Sn substituting for Ga, with H added, near the a-HfO2/a-InGaZnO4 interface, 1.2 Å from interface 1 on the amorphous InGaZnO4 side by HISS (remark: one site in one model; includes a wider rearrangement of the stack; an unsure charge correction; not checked against measurements) => ΔE of the passivation reaction with H2 molecules as reference, E_F = midgap of a-InGaZnO4 (ΔE < 0 exothermic) -2.07 eV
vacancy on an O site with H incorporated, near the interface of Al2O3 on In0.5Ga0.5As(001) with As termination, depth 1.0 Å into a-Al2O3 above interface 1, the upper In0.5Ga0.5As(001) face with As termination by HSE06 hybrid DFT (remark: one site in one model; includes a wider rearrangement of the stack; not checked against measurements) => energy change upon passivation, with atoms supplied by or released as H2 molecules and the Fermi energy at the center of the In0.5Ga0.5As bandgap (negative when exothermic) 0.85 eV
an O vacancy with added H near the interface of amorphous SiO2 on amorphous InGaZnO4, 1.5 Å into the amorphous SiO2 from interface 2 by r2SCAN meta-GGA (remark: one site in one model; includes a wider rearrangement of the stack; an unsure charge correction; the passivant doesn't stay bonded at the defect; not checked against measurements) => ΔE of the passivation reaction with H2 molecules as reference, E_F = midgap of a-InGaZnO4 (ΔE < 0 exothermic) -1.69 eV
B on Si's site with added H near the interface of pseudomorphic Si0.75Ge0.25 on Si(001), located in Si, interface 1 at a distance of 7.5 Å by HSE06 hybrid DFT (remark: one site in one model; not checked against measurements) => energy change upon passivation, with atoms supplied by or released as H2 molecules and the Fermi energy at the center of the Si0.75Ge0.25 bandgap (negative when exothermic) 0.72 eV
an N dangling bond (backed by two Si) with added H near the interface of Si3N4 on the polar faces of GaN, 2.7 Å into the amorphous Si3N4 from interface 1, the Ga face, (0001), of GaN against Si3N4 by HISS (remark: one site in one model; a lower structure may be missing; not checked against measurements) => energy change upon passivation, with atoms supplied by or released as H2 molecules and the Fermi energy at the center of the GaN bandgap (negative when exothermic) -2.31 eV
an In dangling bond (backed by two P and one O) with added H near the interface of Al2O3 on In-terminated InP(001), 0.3 Å into the InP from interface 2, the lower cation-terminated (001) face of InP against Al2O3 by HSE06 hybrid DFT (remark: one site in one model; the defect moves or rebonds away from this site; a lower structure may be missing; not checked against measurements) => energy change upon passivation, with atoms supplied by or released as H2 molecules and the Fermi energy at the center of the InP bandgap (negative when exothermic) 0.59 eV
near-interface H-decorated C_Si defect in the polar-face SiO2/4H-SiC stack, interface 2 (SiO2 on the carbon face, (000-1), of 4H-SiC), 1.4 Å into the 4H-SiC by HSE06 hybrid DFT (remark: one site in one model; not checked against measurements) => passivation reaction energy E_r w.r.t. H2 molecules, with the Fermi energy at the centre of the 4H-SiC band gap (negative values exothermic) 0.51 eV
B_Si–H complex near the SiO2/Si(001) interface (model 2), 0.6 Å from interface 1 on the amorphous SiO2 side by r2SCAN meta-GGA (remark: one site in one model; not checked against measurements) => energy change on passivation, with atoms exchanged with H2 molecules and the Fermi level at the centre of the silicon band gap (negative if energy is released) -0.76 eV
a Ga vacancy with added H near the interface of pseudomorphic Al0.25Ga0.75N on GaN(0001), 4.2 Å into the Al0.25Ga0.75N from interface 1, the Ga face, (0001), of GaN against Al0.25Ga0.75N by r2SCAN meta-GGA (remark: one site in one model; not checked against measurements) => energy change upon passivation, with atoms supplied by or released as H2 molecules and the Fermi energy at the center of the GaN bandgap (negative when exothermic) -2.50 eV
Pt on Si's site with added H near the interface of SiO2 on Si0.75Ge0.25(001) strained to Si, distance from interface 1 into the Si0.75Ge0.25: 3.4 Å by HSE06 hybrid DFT (remark: one site in one model; not checked against measurements) => energy change upon passivation, with atoms supplied by or released as H2 molecules and the Fermi energy at the center of the Si0.75Ge0.25 bandgap (negative when exothermic) -0.25 eV
N substituting for O, with H added, near the a-HfO2/a-In3GaZn2O8 interface, 2.6 Å from interface 1 on the amorphous In3GaZn2O8 side by HISS (remark: one site in one model; includes a wider rearrangement of the stack; its depth differs with its charge; the passivant doesn't stay bonded at the defect; a nearby site is lower; a lower state of another sort isn't counted; not checked against measurements) => ΔE of the passivation reaction with H2 molecules as reference, E_F = midgap of a-In3GaZn2O8 (ΔE < 0 exothermic) -0.93 eV
near-interface B–H complex (B on the Si site) in Si3N4/Si(001), located in Si, interface 1 at a distance of 0.7 Å by HISS (remark: one site in one model; includes a wider rearrangement of the stack; not checked against measurements) => energy change on passivation, with atoms exchanged with H2 molecules and the Fermi level at the centre of the silicon band gap (negative if energy is released) -0.80 eV